DFT results

Task: estimate the ωB97X-D3(BJ) result for gaseous La(CF3)2 (name: bis(trifluoromethyl)lanthanum) (remark: the neutral has a lower form).
Answer: Hirshfeld charge on the La atom 0.67 e, Hirshfeld charge on each trifluoromethyl ligand -0.33 e, Hirshfeld spin population on the La atom 0.95 and Hirshfeld spin population on each trifluoromethyl ligand 0.02

Task: estimate the r²SCAN+rVV10 result for 3-hexyne adsorbed on Si(100)-(2×1), with one H on each dimer atom (associative (non-dissociative) adsorption at 0.85 nm⁻²) (remark: at best metastable, as a reacted form is lower in r2SCAN+rVV10).
Answer: shortest nonbonded distance from adsorbate C to surface H 2.66 Å

Q: What does transition-state theory on RPBE with PBEsol's prefactor give for an isolated Cu adatom at the B-type step (triangular microfacet) on Ru(0001) (remark: the same calculation in r2SCAN+rVV10 missed its lab check on barriers; only a scale, as the barrier is under 3 kT)?
A: The rate per path of hopping on the terrace (250 °C) is 2e+11 s⁻¹ and the rate per path of hopping on the terrace (400 °C) is 3.3e+11 s⁻¹.

Task: estimate the scalar-relativistic r²SCAN result for an isolated neutral Sn–Os atom pair (lowest-energy electronic state found).
Answer: energy of the next electron configuration found above the lowest (0.4 Å apart) 0.10 eV, energy of the next electron configuration found above the lowest (0.45 Å apart) 0.84 eV, energy of the next electron configuration found above the lowest (0.5 Å apart) 0.56 eV, energy of the next electron configuration found above the lowest (1.5 Å apart) 0.22 eV, energy of the next electron configuration found above the lowest (1.6 Å apart) 0.60 eV and energy of the next electron configuration found above the lowest (1.8 Å apart) 0.04 eV

Task: estimate the rev-vdW-DF2 result for Sn(NMe2)4 adsorbed on bare Ir(111) (associative (non-dissociative) adsorption at 0.98 nm⁻²) (remark: the same calculation in r2SCAN+rVV10 missed its lab check; partly dissociated, with a bond stretched by over 18%; at best metastable, as a reacted form is lower in r2SCAN+rVV10).
Answer: adsorption energy (negative if bound) -3.94 eV

Task: estimate the transition-state theory on optB88-vdW//r²SCAN+rVV10 result for the reaction Mo(CO)6 → Mo(CO)5* + CO at a full inhibitor layer of methanesulfonic acid (bound by MeSO3H + OH* → CH3SO3* + H2O; 3.6 per nm²), less one molecule per cell, on a-Al₂O₃ with an OH site density of 7.2 sites/nm² (1.11 nm² slab cell, gas phase at 10 Pa) (remark: not checked against measurements; from a constrained structure, not a true saddle; one patch of a glass that a learned potential made; the slab has a lower form; with estimated vibrations).
Answer: log10 of the net rate per site in s⁻¹, ignoring competing reactions (150 °C) -11.6, log10 of the net rate per site in s⁻¹, ignoring competing reactions (250 °C) -9.3 and log10 of the net rate per site in s⁻¹, ignoring competing reactions (350 °C) -7.7

Q: What does ωB97M-V//ωB97X-D3(BJ) give for the gas-phase dissociative ionization e⁻ + GaCl2(OtBu) → GaCl2⁺ + OtBu + 2 e⁻ (remark: not checked against measurements)?
A: The thermochemical threshold energy at 0 K is 11.84 eV.

Q: What does LAK + Boltzmann transport with a constant mean free path give for NbIr [P4/mmm, #123] (geometry optimized at the r²SCAN level) (remark: the same calculation in r2SCAN missed its lab check; the lattice has imaginary phonons at 295 K in one or more functionals)?
A: The apparent carrier density from the size of the mean Hall coefficient at 295 K is 8.66 ×10²² cm⁻³ and the Hall mobility at 295 K per nm of mean free path is 1.21 cm²/(V s).

Task: estimate the rev-vdW-DF2 result for O on an inner site of N in free-standing monolayer WSi2N4 (remark: not checked against measurements).
Answer: formation energy when neutral (from O2 gas and N2 gas) -0.14 eV

Task: estimate the rev-vdW-DF2 result for the reaction SiN(C(CH3)(NCH3))(CH3)* → Me-amd* + Si* on Ni/Si-terminated NiSi(111) (Me-amd: N,N'-dimethylacetamidinate) (remark: not checked against measurements).
Answer: reaction energy (each species adsorbed separately) -0.30 eV

Task: estimate the PBE0-D3(BJ)/SMD//B3LYP-D4 result for H₂SO₄-mediated Ga–As bond scission in the GaAs model cluster Ga(OH)₂(H₂O)-AsH₂ in water (via initial addition of the incoming ligand to the metal, 1 M etchant as a preformed complex, 3 added explicit waters) (remark: this method missed its lab check; the metal has fewer neighbors than in many solids, so may react far more easily than its film; the metal may hold too few waters; ωB97M-V's barriers on metals are below measured ones).
Answer: Gibbs energy barrier at 25 °C (largest rise from the reactants or any minimum reached first, even off the path) 65.4 kJ/mol and log10 of the Eyring rate per bond in s⁻¹ (25 °C, 1 mol/L of preassociated etchant) 1.3

Q: What does r²SCAN-D4//ωB97X-D3(BJ) give for the gas-phase dissociative electron attachment e⁻ + ZnI → Zn + I⁻ (remark: not checked against measurements)?
A: The thermochemical threshold energy at 0 K is -1.71 eV.

Task: estimate the r²SCAN+rVV10 on rescaled rev-vdW-DF2 geometries result for Ti in place of one Si atom in the top plane of the Ru/Si-terminated CsCl-type RuSi(110) surface (remark: the same calculation in rev-vdW-DF2 missed its lab check on pure metals).
Answer: substitution energy (Ti taken from solid Ti, Si returned to solid Si) -0.49 eV and segregation energy (from the like site 4.2 Å deep, negative if this site is favored) 0.60 eV

Q: What does a collision-limit estimate on ωB97M-V//PBE0-D3(BJ) give for the gas-phase reaction Sn(CH2tBu)Cl3 → SnCl3 + CH2tBu (remark: not checked against measurements)?
A: The log10 of an upper bound on the high-pressure rate constant in s⁻¹ (200 °C) is -11.1, the log10 of an upper bound on the high-pressure rate constant in s⁻¹ (300 °C) is -5.6 and the log10 of an upper bound on the high-pressure rate constant in s⁻¹ (400 °C) is -1.8.

Task: estimate the HSE06 on r²SCAN geometries result for an In atom (bonded to 6 O; to 5 O without the defect; 3.86 Å from the defect) at interstitial H (charge -1; as a hydroxyl; nearest metals In at 2.4 Å, In at 2.5 Å, In at 2.6 Å, In at 2.8 Å and In at 3.1 Å) in amorphous In2O3 (remark: such values missed their lab check, which had only other elements; a learned potential made the glass; the structure isn't a minimum in HSE06; metals trap two of the electrons, and in HSE06 such forms are almost never as stable as charge +1; includes a lasting rearrangement of the glass; the sign means little, as η is near 1).
Answer: quadrupole coupling C_Q of ¹¹⁵In 183 MHz

Task: estimate the DFT-PBEsol result for monoclinic Hf₀.₅Zr₀.₅O₂, space group P21/c, doped with calcium (3.12% of cation sites) and containing 1.56% compensating oxygen vacancies (epitaxially strained to the (111) plane of the polar phase at -1% biaxial strain, in its own lowest-energy orientation, single Zr₁₆Hf₁₅CaO₆₃ SQS) (remark: not checked against measurements; the monoclinic phase is strongly distorted).
Answer: shortest edge of the pseudocubic cell 5.059 Å, middle edge of the pseudocubic cell 5.163 Å and longest edge of the pseudocubic cell 5.369 Å

Task: estimate the ωB97M-V//ωB97X-D3(BJ) result for PtCl₂(CO) + CH₃OH → PtH(CH₃O)Cl₂(CO) (gas phase, oxidative addition) (remark: this method missed its lab check on activation energies).
Answer: activation enthalpy at 298 K (from separated reactants, singlet path) 75.8 kJ/mol

Task: estimate the DFT-r2SCAN result for an O atom (neighbours Zn at 1.96 Å (which has 4 O), Zn at 2.03 Å (4 O), In at 2.08 Å (3 O), Zn at 2.22 Å (5 O); 3.09 Å from the defect) at an O vacancy holding one H (charge +1; as H on metal; the missing O was bonded to 1 In, 1 Ga and 1 Zn; nearest metals In at 2.0 Å, Zn at 2.0 Å, Ga at 3.4 Å, In at 3.6 Å and Zn at 4.1 Å) in amorphous InGaZnO4 of low density (4.75 g/cm³) (remark: not checked against measurements; a learned potential made the glass; without the cell's charged background, about 0.2 eV higher per unit of positive charge; with the core hole its sign may differ).
Answer: initial-state O 1s binding-energy shift (relative to its element's mean in the defect-free film) 0.53 eV and initial-state O 1s binding-energy shift (relative to the same atom without the defect) -0.24 eV

Task: estimate the rev-vdW-DF2 result for Si-terminated TiSi(210) (lattice constants b < c < a) with adsorbed C₂H₅ (remark: this method missed its lab check).
Answer: formation energy (against CH4(g) and H2(g)) 1.05 eV

Task: estimate the ωB97M-V/C-PCM//B3LYP-D4 with no outer waters and a literature proton hydration energy result for the aqueous equilibrium [Cu(C3H2O4)(H2O)2]⁻ ⇌ [Cu(C3H2O4)(OH)]²⁻ + H2O + H⁺ (ligand, in any protonation state: malonate) (remark: the same calculation in ωB97M-V/SMD missed its lab check).
Answer: pKa at 25 °C 11.3

Task: estimate the DFT-HSE06 result for the oxygen–vacancy complex (O_{C}–V_{Si}) in 3C-carborundum (3C polytype, charge +1, spin 3/2, about C3v symmetry, nucleus: Si with 4 C at 1.84 to 1.89 Å, 1.84 Å from the atom with the most spin, mean of 6 alike) (remark: a state with opposed spins is lower; not HSE06's ground state; the isotropic part lacks core polarization).
Answer: principal ²⁹Si hyperfine value (smallest in size) 10.7 MHz, principal ²⁹Si hyperfine value (middle in size) 10.9 MHz and principal ²⁹Si hyperfine value (largest in size) 11.4 MHz

Task: estimate the r²SCAN-D4//ωB97X-D3(BJ) result for the gas-phase dissociative electron attachment e⁻ + Ta(O)Me2 → Ta(O)Me + CH3⁻ (remark: not checked against measurements).
Answer: thermochemical threshold energy at 0 K 3.38 eV

Q: What does rev-vdW-DF2 give for C₂H₅ adsorbed on the Al/Ni-terminated NiAl(110) surface?
A: The shortest bond from adsorbate C to surface Al is 2.04 Å, the C-H bond length within the adsorbate is 1.10 Å and the C-C bond length within the adsorbate is 1.53 Å.

Task: estimate the r²SCAN+rVV10//rev-vdW-DF2 result for the reaction NH2N* → NH2* + N* on Mo(111) (remark: the same calculation in rev-vdW-DF2 missed its lab check).
Answer: activation barrier from the adsorbed reactant 0.34 eV